Within r2SCAN on HSE06 geometries, Ga on the N site in wurtzite GaN (charge 0, spin 1, about C3v symmetry, nucleus: Ga with 4 Ga at 2.22 to 2.31 Å, part of the defect and with the most spin) is found to have a quadrupole coupling eQVzz/h of ⁶⁹Ga of -83.5 MHz and a net spin on the atom (in its Voronoi cell) of 0.666 electrons.